DFT results

SrCu2RhN3 (Pmm2)
functional: r2SCAN
density: 4.52 g/cm³
energy above competing phases: 205 meV/atom
cohesive energy: 4.28 eV/atom
states at Fermi level: 0.29 per eV per atom

trigonal Zn3MoO5 (P3)
functional: r2SCAN
density: 5.92 g/cm³
energy above competing phases: 61 meV/atom
cohesive energy: 4.44 eV/atom
states at Fermi level: 0.06 per eV per atom

orthorhombic MnCo2B (Amm2)
functional: r2SCAN
volume: 10.1 Å³/atom

Cu2Zn2MnSnO6 (Pm), start: HSE06
functional: spin-polarised G0W0@HSE06
margin from the conduction edge up to the lowest empty d level by G0W0 from HSE06: 3.85 eV

tetragonal NbMn6Al6Si8 (I4/mmm)
functional: r2SCAN
formation energy: -0.30 eV/atom

Zr2TaFe6 (R-3m)
functional: r²SCAN+DMFT at 600 K with a fixed double counting, paramagnetic
paramagnet's gap by DMFT: 0.0 eV

orthorhombic Nb2V4InSn (Amm2)
functional: r2SCAN
shear modulus: 75 GPa
Young's modulus: 189 GPa

tetragonal Sr4HfTiO8 (P4/mbm)
functional: the RPA on formation and cohesion (on r²SCAN's orbitals)
remark: from hcp Ti
formation energy by the RPA: -3.39 eV per atom